Q: What does LAK on r²SCAN geometries give for an O atom (bonded to 2 Ga and 1 Zn; 2.57 Å from the defect) at an O vacancy holding one H (charge +1; as H on metal; the missing O was bonded to 1 Ga and 2 Zn; nearest metals Ga at 1.7 Å, Zn at 2.0 Å, Ga at 3.0 Å, Zn at 3.1 Å and Ga at 3.7 Å) in reduced-density amorphous InGaZnO4 (ρ = 5.53 g cm⁻³) (remark: such values missed their lab check; a learned potential made the glass; the sign means little, as η is near 1)?
A: The quadrupole coupling C_Q of ¹⁷O is -4.03 MHz.

Task: estimate the HSE result for oxygen vacancy defect in an amorphous SiO2 capacitor with top and bottom TiN(001) electrodes and 1.7 more oxygen atoms per nm² (at interface 1, 2.0 Å away from the last atomic plane of the electrode, bonded to 2×Si and 1×Ti, 8.6×10¹³ cm⁻²) (remark: one site in one model; not checked against measurements).
Answer: formation energy at the electrode's Fermi level (against O2 molecules) 5.41 eV, scavenging energy to move this site's O into the electrode (negative if favourable) (on an inner site of the electrode's N, which is pushed towards the interface or into it) 3.84 eV, scavenging energy to move this site's O into the electrode (negative if favourable) (in a vacancy of N that the electrode already has) 1.26 eV and energy to move this site's O to the nearer interface (negative if favourable) 1.52 eV

Q: What does harmonic transition-state theory on optB88-vdW//rev-vdW-DF2 give for the reaction Al(CH3CH(CH2)CH3)Cl* → Al(CH3CH(CH2)CH3)* + Cl* on Al/Rh-terminated RhAl(110) (remark: the same calculation in rev-vdW-DF2 missed its lab check on barriers)?
A: The log10 of the forward rate constant in s⁻¹ (200 °C) is 11.0, the log10 of the forward rate constant in s⁻¹ (300 °C) is 11.3, the log10 of the forward rate constant in s⁻¹ (400 °C) is 11.5 and the log10 of the backward rate constant in s⁻¹ (300 °C, per site at unit coverages) is 11.9.

Task: estimate the rev-vdW-DF2 result for Si_ad on the (111) face of Cu (2.0 Si/nm², most stable site) (remark: this method missed its lab check on pure metals).
Answer: adsorption energy (Si taken from solid Si, negative if exothermic) 0.63 eV

Task: estimate the r²SCAN+rVV10 result for the reaction [C2H3O2]* + Ru(EtCp)(dmpd) → dmpd* + [C2H3O2]Ru(EtCp)* (Ru(EtCp)(dmpd) = (2,4-dimethylpentadienyl)(ethylcyclopentadienyl)ruthenium) at a full inhibitor layer of acetic acid (bound by AcOH + OH* → C2H3O2* + H2O; 3.4 per nm²) on a-SiO2 with a surface OH coverage of 4.1 per nm² (in-plane cell area 1.45 nm²) (remark: not checked against measurements; a higher saddle may lie on the way; crowded by its periodic images; from a constrained structure, not a true saddle; one patch of a glass that a learned potential made; the slab has a lower form).
Answer: activation barrier (from the adsorbed state) 3.01 eV

Q: What does r²SCAN+rVV10//rev-vdW-DF2 give for RuCp2 adsorbed on Al-terminated RuAl(100) precovered with 22.3 Ru per nm² (slab cell with a surface area of 1.61 nm²) (remark: the same calculation in rev-vdW-DF2 missed its lab check on clean surfaces; may include the slab's own magnetism; it may split as it lands; the search may have missed a lower arrangement of the layer)?
A: The adsorption energy (negative if bound) is -5.87 eV.

Q: What does r²SCAN+rVV10 give for initially bare NiSi(010), in the setting Pnma, whose b is the shortest axis, after adsorbing 21.3 H per nm² (1.13 nm² cell) (remark: a rebuilt layer, which a real surface needn't reach; from a provisional projection; the starting surface has a lower form)?
A: The mean ICOHP of the intact back bonds to Ni before the modification (lifted surface Si bonded to 4 H of the added atoms) is -2.39 eV and the mean ICOHP of the intact back bonds to Ni after the modification (lifted surface Si bonded to 4 H of the added atoms) is -1.77 eV.

Task: estimate the B2GP-PLYP-D3(BJ)//ωB97X-D3(BJ) result for the gas-phase dissociative electron attachment e⁻ + SiMe2I → SiMe2 + I⁻ (remark: not checked against measurements).
Answer: thermochemical threshold energy at 0 K -0.49 eV

Q: What does r²SCAN+rVV10 give for single Sb atom on freestanding pristine graphene (remark: not checked against measurements; assumes that the spin changes freely)?
A: The barrier to pass through the sheet from where it lands is 11.69 eV.

Q: What does scalar-relativistic r²SCAN give for an isolated pair of neutral S and La atoms (lowest electronic state found, positive if the La end is positive)?
A: The dipole moment (1.2 Å apart) is 1.94 D, the dipole moment (1.3 Å apart) is 2.36 D, the dipole moment (1.4 Å apart) is 0.92 D, the dipole moment (1.5 Å apart) is -1.52 D, the dipole moment (1.6 Å apart) is -0.97 D and the dipole moment (1.8 Å apart) is 1.05 D.

Task: estimate the r²SCAN+rVV10 result for a C atom (bonded to 3 H and N; C-N 1.46 Å) of intact adsorbed SiMe3(NMe2) on (111) surface of iridium with 25% of its fcc hollows occupied by oxygen in a 2×2 superstructure (at a coverage of 0.98/nm²) (remark: at best metastable, as a reacted form is lower).
Answer: shortest bond length C-H 1.09 Å, longest bond length C-H 1.10 Å and height above the adsorbate-free surface's top heavy atom 2.7 Å

Q: What does r²SCAN+rVV10 give for bis(ethylcyclopentadienyl)ruthenium adsorbed on a full inhibitor layer of butylphosphonic acid (bound by BuPO3H2 + H* → PC4H10O3* + H2; 5.1 per nm²) on Si(100) (2×1) reconstructed surface with every dimer atom capped by one H (in-plane cell area 1.18 nm²) (remark: not checked against measurements)?
A: The molecular adsorption energy (negative if bound) is -0.61 eV.